Calculated properties

With DFT-r2SCAN, we obtain for the (111) facet of Heusler Co2VSn (outermost layer Co, subsurface Sn) an E_vac − EF of 3.9 eV.
With DFT-r2SCAN, we obtain for the (100) facet of half-Heusler GdPtSb (outermost layer GdSb, subsurface Pt) an E_vac − EF of 3.0 eV.
Calculations on the (100) facet of NaCl-type YbS (outermost layer YbS, subsurface YbS) with DFT-r2SCAN yield an E_vac − EF of 2.4 eV.
Calculations on the (101) facet of Rh4Zn2AlSn in #123 (outermost layer a half-occupied layer of Rh, subsurface 2 Zn, 2 Rh and AlSn) with DFT-r2SCAN yield an E_vac − EF of 4.7 eV.
With DFT-r2SCAN, we obtain for the (0001) facet of FeCo3Ga2 in #164 (outermost layer Co, subsurface Ga) an E_vac − EF of 4.0 eV.
Calculations on the (001) facet of SrMgIn3 in #119 (outermost layer In, subsurface MgIn) with DFT-r2SCAN yield an E_vac − EF of 4.2 eV.
Calculations on the (0001) facet of Ca3AgAl3Ge2 in #189 (outermost layer Al3Ge2, subsurface Ca3Ag) with DFT-r2SCAN yield an E_vac − EF of 5.0 eV.
With DFT-r2SCAN, we obtain for the (010) facet of Y2Ni2In in #65 (outermost layer In, subsurface Y) an E_vac − EF of 4.2 eV.
Calculations on the (101) facet of Ca2MgRh4Ge3 in #115 (outermost layer 2 Ca, subsurface RhGe) with DFT-r2SCAN yield an E_vac − EF of 2.5 eV.
With DFT-r2SCAN, we obtain for the (111) facet of G-phase Nb6Co16Si7 (outermost layer 3 Nb, subsurface 3 Co) an E_vac − EF of 4.5 eV.
With DFT-r2SCAN, we obtain for the (10-10) surface of YbCuSi in P63/mmc (ending in half a plane of Yb over CuSi) an E_vac − EF of 2.7 eV.
With DFT-r2SCAN, we obtain for the (0001) facet of Sc3Rh4Cu in #166 (outermost layer a half-occupied layer of Rh, subsurface Sc) an E_vac − EF of 3.7 eV.
With DFT-r2SCAN, we obtain for the (010) facet of CrB-type MnB (outermost layer Mn, subsurface B) an E_vac − EF of 3.7 eV.
Experimentally, ReO3 (Pm-3m) has a work function of 6.75 eV (film, polycrystalline). With DFT-r2SCAN, we obtain for the (100) facet of cubic ReO3 (outermost layer a half-occupied layer of O, subsurface ReO2) an E_vac − EF of 5.9 eV.
Calculations on the (102) facet of CoPd3 in #123 (outermost layer Pd, subsurface CoPd) with DFT-r2SCAN yield an E_vac − EF of 4.9 eV.
Calculations on the (10-11) surface of MoRu3 in P-6m2 (ending in Ru over Ru and Ru) with DFT-r2SCAN yield an E_vac − EF of 4.8 eV.
With DFT-r2SCAN, we obtain for the (010) surface of Hf2CuGe4 in Cmcm (ending in Ge over Hf) an E_vac − EF of 4.3 eV.
Calculations on the (210) facet of beta-PaH3 (outermost layer 4 H, subsurface PaH) with DFT-r2SCAN yield an E_vac − EF of 2.8 eV.
Calculations on the (110) facet of YCu4Al8 in #139 (outermost layer YCu2, subsurface 2 Al) with DFT-r2SCAN yield an E_vac − EF of 3.4 eV.
Calculations on the (101) facet of HoRh2Si2 in #139 (outermost layer Ho, subsurface Rh) with DFT-r2SCAN yield an E_vac − EF of 2.7 eV.
Calculations on the (10-11) facet of C36 HfZn2 in #194 (outermost layer Zn, subsurface Hf) with DFT-r2SCAN yield an E_vac − EF of 3.9 eV.
With DFT-r2SCAN, we obtain for the (10-11) facet of Sm2Co7B3 in #191 (outermost layer B (out of CoB), subsurface 3 Co) an E_vac − EF of 3.9 eV.
With DFT-r2SCAN, we obtain for the (11-20) facet of Zr6RuTe2 in #189 (outermost layer 2 Zr, subsurface RuTe2) an E_vac − EF of 3.1 eV.
With DFT-r2SCAN, we obtain for the (001) facet of Fe7Co in #12 (outermost layer Fe, subsurface Fe and Co) an E_vac − EF of 3.9 eV.
With DFT-r2SCAN, we obtain for the (010) facet of Hf2Ni3Rh3 in #47 (outermost layer Ni3Rh, subsurface Hf2Rh2) an E_vac − EF of 4.4 eV.
Calculations on the (110) surface of TmNi4In in F-43m (ending in half a plane of Ni over TmNi2In) with DFT-r2SCAN yield an E_vac − EF of 4.1 eV.
With DFT-r2SCAN, we obtain for the (10-11) facet of Ba6PdAg in #163 (outermost layer Ba, subsurface Ba, Ba, Ag and Pd) an E_vac − EF of 2.3 eV.
With DFT-r2SCAN, we obtain for the (100) facet of ordered CuGa0.5Al1.5 in #115 (outermost layer CuAl2, subsurface CuGaAl) an E_vac − EF of 4.6 eV.
With DFT-r2SCAN, we obtain for the (101) facet of Sc2RuAu in #123 (outermost layer Ru, subsurface Sc) an E_vac − EF of 3.7 eV.
With DFT-r2SCAN, we obtain for the (110) facet of ScTi2N in #65 (outermost layer Sc, subsurface Ti) an E_vac − EF of 3.4 eV.
Calculations on the (0001) facet of Zr10Si7 in #162 (outermost layer a half-occupied layer of Zr, subsurface Zr3Si3) with DFT-r2SCAN yield an E_vac − EF of 3.2 eV.
With DFT-r2SCAN, we obtain for the (001) facet of La9AlSn2 in #123 (outermost layer LaSn, subsurface 2 La and LaAl) an E_vac − EF of 2.6 eV.